First-principles data

Calculations on GeHf2O8Si (space group I-4m2) with HSE06 yield a volume of 11.1 Å³ per atom.
Calculations on N6ScZr5 (space group C2/m) (at 4 GPa) with PBEsol yield a volume of 11.5 Å³ per atom.
With PBEsol, we obtain for SrPtIn6 (space group P4/mmm) a volume of 25.4 Å³ per atom.
Calculations on Ge5S2SeTe2 (space group C2/m) with PET-OMat-S (machine-learned potential) yield a volume of 23.4 Å³ per atom.